Simulation summary

SOGGA run on Hf4Ir3Cu [I4/mmm], Mn_Ir center (8-fold site), 1/12 substitution finished: D(E) averaged from about 0.4 eV below to about 0.4 eV above EF = 0.595 states/eV per atom